r2SCAN on HSE06 geometries gives gallium-site manganese adjacent to beryllium at an interstitial site (Mn$_{Ga}$–Be$_{i}$) in wurtzite GaN in P6$_{3}$mc (charge +2, spin 2, about Cs symmetry, nucleus: Mn with 4 N at 1.93 to 2.21 Å, part of the defect and with the most spin) (remark: transition-metal guests' couplings missed their lab check; the orbital term is left out, and may be large) an isotropic ⁵⁵Mn hyperfine coupling a of -54.5 MHz and an axial ⁵⁵Mn hyperfine coupling b (A∥ = a + 2b) of -20.5 MHz.